Simulation summary

Formula & Symmetry & Functional & Result \\
\hline
ZrTiN2S & P6_3mc, no. 186 & HSE06 & calculated minimum direct band gap 1.92 eV; calculated SOC-corrected band gap 0.86 eV; density 5.01 g/cm³; energy above the convex hull of competing phases 70 meV/atom \\
Ga2SiSe & Pna2_1, no. 33 & HSE06 & calculated minimum direct band gap 1.52 eV; calculated SOC-corrected band gap 1.45 eV; density 4.37 g/cm³; energy above the convex hull of competing phases 53 meV/atom \\
CaCd2ZnO4 & R-3m, no. 166 & HSE06 & calculated minimum direct band gap 2.44 eV; calculated SOC-corrected band gap 2.30 eV \\
Ag3TiTaS6 & P3, no. 143 & HSE06 & calculated minimum direct band gap 1.69 eV; calculated SOC-corrected band gap 1.60 eV \\
Li3Sb(OH)6F2 & R-3m, no. 166 & HSE06 & calculated minimum direct band gap 5.91 eV \\
arsenic pentoxide (As2O5) & Pnma, no. 62 & r2SCAN & calculated minimum direct band gap 1.67 eV \\
KCdAs & P4/nmm, no. 129 & HSE06 & calculated minimum direct band gap 0.91 eV; calculated SOC-corrected band gap 0.80 eV \\
Na3ScCl6 & R-3, no. 148 & HSE06 & calculated minimum direct band gap 5.73 eV \\
InO(NO3) & Aem2 & HSE06 & calculated minimum direct band gap 3.43 eV; calculated SOC-corrected band gap 3.38 eV \\